LaNi4Cd in P63mc by DFT-r2SCAN -> net magnetization 0.19 μB/atom
CuZnS2 in I-42d by DFT-r2SCAN -> net magnetization 0.00 μB/atom
Ac3InN in Pm-3m by r2SCAN+rVV10 -> net magnetization 0.00 μB/atom
Zr3Cu4Si4 in Immm by DFT-r2SCAN -> net magnetization 0.00 μB/atom